Simulation summary

Q: What does TASK give for a Si dangling bond (backed by three Si, a centre of the Pb family) near the interface of SiO2 on Si(001) under 1.5% biaxial tension (in the silicon, 0.9 Å away from interface 1) (remark: one site in one model; the same calculation in HSE06 failed its lab check)?
A: The (0/-1) charge transition level above the Si VBM is 0.50 eV.